DFT results

Formula	Case	Theory	Remark	Result
bare a-Al2O3	surface Al atom (bonded to 3 O, and to N of the adsorbate; 0.2 Å below the adsorbate-free surface's top heavy atom) beside intact adsorbed aniline, coverage 0.90 per nm²	r2SCAN ΔSCF on r2SCAN+rVV10 geometries	one small patch, and a learned potential made the glass; its calibration, in a metal, may not carry over	core-level Al 2p3/2 binding energy (from the vacuum level of the adsorbate-free surface, calibrated to one measured line) 79.33 eV
bare Al(111) slab	surface Al atom (bonded to 9 Al, and to O of the adsorbate; 0.1 Å above the adsorbate-free surface's top heavy atom; one of 2 alike) beside reacted CO2 (split into O (on Al) and CO (on Al)), coverage 0.91 per nm²	PBEsol ΔSCF on r2SCAN+rVV10 geometries	its lab check passed, but had no case like this; other products may be lower	core-level Al 2p3/2 binding energy (from the Fermi level, calibrated to one measured line) 73.10 eV; core-level Al 2p3/2 binding-energy shift (relative to the substrate's own line) 0.46 eV
AlN(0001) slab with three F adatoms per four first-layer Al atoms	surface Al atom (bonded to F and 3 N; 1.7 Å below the adsorbate-free surface's top heavy atom; one of 5 alike) beside intact adsorbed SiH2Cl2, coverage 1.00 per nm²	PBEsol ΔSCF on r2SCAN+rVV10 geometries	its lab check passed, but had no case like this; the slab has an unscreened polarization field; the slab's own field lowers the top's lines by roughly 0.55 eV against the substrate's; its calibration, in a metal, may not carry over; at best metastable, as a reacted form is lower; a bond of the surface opens	core-level Al 2p3/2 binding energy (from the vacuum level of the adsorbate-free surface, calibrated to one measured line) 79.50 eV